Calculated properties

Formula, Case, Theory, Remark, Result
surface-bound CH₃CH(CH₃)NCHCNCH(CH₃)CH₃ on silicon-terminated CoSi₂(111), -, rev-vdW-DF2, -, shortest adsorbate-to-substrate N–Si bond distance 1.81 Å; shortest adsorbate-to-substrate C–Co bond distance 1.92 Å; shortest adsorbate-to-substrate C–Si bond distance 2.36 Å; length of the longest C-C bond within the adsorbed species 1.53 Å; length of the longest C-N bond within the adsorbed species 1.48 Å
SiClN(C(CH3)(NCH3))(CH3) adsorbed on Si-terminated IrSi(011) (axes b < a < c), -, rev-vdW-DF2, -, shortest adsorbate-to-substrate N–Si bond distance 1.86 Å; shortest adsorbate-to-substrate Si–Ir bond distance 2.30 Å; length of the longest C-N bond within the adsorbed species 1.47 Å; d(C–C) in the adsorbate 1.50 Å; adsorbate N–Si bond length 1.83 Å; adsorbate Si–Cl bond length 2.11 Å
"SiF₂N(CH₃)₂* on NiSi(010) (Ni/Si termination, cell with b < a < c)", -, rev-vdW-DF2, -, shortest adsorbate-to-substrate N–Si bond distance 1.96 Å; shortest adsorbate-to-substrate Si–Ni bond distance 2.21 Å; adsorbate C–N bond length 1.50 Å; adsorbate N–Si bond length 1.93 Å; adsorbate Si–F bond length 1.62 Å
SiI₃N(C(CH₃)(NCH₃))(CH₃) adsorbed on Si-terminated NiSi₂(111), -, rev-vdW-DF2, "a lower, chelated state may have been missed", shortest adsorbate-to-substrate N–Si bond distance 1.94 Å; length of the longest C-N bond within the adsorbed species 1.48 Å; d(C–C) in the adsorbate 1.50 Å; adsorbate N–Si bond length 1.81 Å; length of the longest Si-I bond within the adsorbed species 2.48 Å
SiIN(CH3)2 adsorbed on Si-terminated hexagonal MoSi2(10-11), -, rev-vdW-DF2, -, shortest adsorbate-to-substrate N–Si bond distance 1.97 Å; shortest adsorbate-to-substrate Si–Mo bond distance 2.58 Å; shortest Si_ads–Si_surf distance 2.63 Å; adsorbate C–N bond length 1.49 Å; adsorbate N–Si bond length 1.97 Å; adsorbate Si–I bond length 2.56 Å
N(CH₃)₂ adsorbed on Si-terminated C54 TiSi₂(111) with 17.6 × 10¹⁴ atoms/cm² of predeposited Si, 1.36 nm² cell, rev-vdW-DF2, the surface itself rearranges; the layer rearranges into a lower form than its reference; the layer has a lower arrangement that the search missed; the search may have missed a lower arrangement of the layer, shortest adsorbate-to-substrate N–Si bond distance 1.73 Å; length of the longest C-H bond within the adsorbed species 1.11 Å; adsorbate C–N bond length 1.46 Å
"BuNH2 adsorbed on dried amorphous SiO2, with strained, exposed Si and 1.4 free OH per nm²", "coverage 0.69 per nm², intact", r²SCAN+rVV10, "one small patch, and a learned potential made the glass; the surface is metastable, as it has a lower form", shortest N(adsorbate)-Si(surface) bond length 1.89 Å; largest change in C–N bond distance upon adsorption 0.043 Å; largest Δd(C-C) on adsorption -0.010 Å